Simulation summary

dissociation of adsorbed CH2CH2OH into adsorbed CH2CHOH and H on Cu(111) by harmonic transition-state theory on r2SCAN+rVV10//rev-vdW-DF2 (remark: the same calculation in rev-vdW-DF2 missed its lab check on barriers) => log10 k_fwd (s⁻¹) at 200 °C 5.8, log10 k_fwd (s⁻¹) at 300 °C 7.2, log10 k_fwd (s⁻¹) at 400 °C 8.1, 300 °C reverse rate constant per site at unit coverages, log10(k/s⁻¹) 5.8
gaseous Cu(CO)2, name: dicarbonylcopper by ωB97M-V//ωB97X-D3(BJ) => contribution of carbon 2p atomic orbitals to the molecular orbital that loses an electron on vertical ionization 62 %, contribution of oxygen 2p atomic orbitals to the molecular orbital that loses an electron on vertical ionization 24 %, proportion of the orbital vacated on vertical ionisation lying outside the occupied shells of the free atoms 15 %, RMS radius of the orbital vacated by vertical ionization 2.2 angstrom
pristine Ru(0001), O atom (bonded to H and C) of intact adsorbed tBuCOOH, at a coverage of 0.99/nm² by r2SCAN ΔSCF on r2SCAN+rVV10 geometries (remark: its lab check passed, but had no case like this) => O 1s XPS peak position on a Fermi-referenced binding-energy scale calibrated with one measured line 533.17 eV
amorphous SiO2 with 4.1 OH per 100 Å² of surface, reaction [C4H7O2]* + Hf(NMe2)4 → NMe2* + [C4H7O2]Hf(NMe2)3 (Hf(NMe2)4 = tetrakis(dimethylamido)hafnium) at a full inhibitor layer of butanoic acid (bound by nPrCOOH + OH* → C4H7O2* + H2O; 3.4 per nm²), simulation cell cross-section 1.45 nm² by ωB97M-V//r2SCAN+rVV10 (remark: not checked against measurements; one patch of a glass that a learned potential made; the separated products may be too high; the slab has a lower form) => E(separated products) − E(separated reactants) -0.34 eV